Calculated properties

Formula, Symmetry, Functional, Remark, ΔHf [eV per atom]
Al2 Ba1 Pt1, "Cmcm, No. 63", PET-OMat-S (machine-learned potential), -, -0.8
Tl2NaSbO4, I-4, GAM, -, -1.1
Al4 Ga2 Ni1 Y1, "R-3m, No. 166", HSE06, -, -0.4
Cr1 Fe3, "P-6m2, No. 187", r2SCAN, doubtful: it includes the strain energy of another functional's geometry, 0.7
Ru4PtNi, P3m1, r2SCAN, -, 0.1
Mg2 Pb3 S4 Se1, "Imm2, No. 44", PBEsol, -, -0.7
Au4 In1 Sb1 Sn2, "Pmm2, No. 25", HSE06, -, -0.1
B4 Ga1 P2 Sb3, "R3m, No. 160", PET-OMat-S (machine-learned potential), -, 0.2
Ir2 Ni1 Sn1, "P4/mmm, No. 123", HSE06, doubtful: it includes the strain energy of another functional's geometry, -0.1
In2 Mg1 Se4, "Fd-3m, No. 227", rev-vdW-DF2, -, -0.7
Se5 Te1 Zn6, "P-3m1, No. 164", PET-MAD-S 1.6 (machine-learned potential), -, -0.5
Hf3Pd, Pm-3n, RPA@r2SCAN, -, -0.2
Sr2AgBi, Fm-3m, HSE06, doubtful: it includes the strain energy of another functional's geometry, -0.7
Bi4 S1 Te2, "R-3m, No. 166", vdW-DF3-opt2, -, -0.2
Be1 Hg3 S4, "R3m, No. 160", r2SCAN, -, -0.3
CdMg3Se2Te2, R3m, MACE-MPA-0 (machine-learned potential), -, -0.9
Mg2 Rh2 Sn1, "P-3m1, No. 164", rev-vdW-DF2, -, -0.4
Bi1 Hg1 Sn1, "I4mm, No. 107", MACE-MPA-0 (machine-learned potential), -, 0.1
RePd5Ge, P4/mmm, PET-OMat-S (machine-learned potential), -, -0.1
Co3 Mo1 Pt4, "I4/mmm, No. 139", vdW-DF, doubtful: it includes the strain energy of another functional's geometry, -0.1
Ir4Zn3In3, P2/m, PET-MAD-S 1.6 (machine-learned potential), -, -0.1
Au2 Ga3 Zn1, "P42/mcm, No. 132", HSE06, doubtful: it includes the strain energy of another functional's geometry, -0.2
N2 Ni3 Y3 Zn2, "R-3m, No. 166", r2SCAN, -, -0.4
Au3 Ge1, "Pmmn, No. 59", SCAN, doubtful: it includes the strain energy of another functional's geometry, 0.1